DFT results

Al3MgAg3S7 (R3) was studied in DFT-r2SCAN, where its shear modulus equals 19 GPa and its Young's modulus equals 53 GPa.
Cu2BaGeSe2S2 (P3_121) was studied in DFT-HSE06, where its theoretical band gap equals 2.04 eV.
Hf8BC3N4 (R-3m) was studied in DFT-PBEsol, where its bulk modulus equals 255 GPa.
TiMn2Si4O12 (P-1) (compare: mixture) was studied in DFT (LDA), where its volume in LDA equals 11.77 Å³ per atom, its formation energy in LDA equals -2.737 eV per atom and its largest moment on an atom in LDA equals 3.66 μB.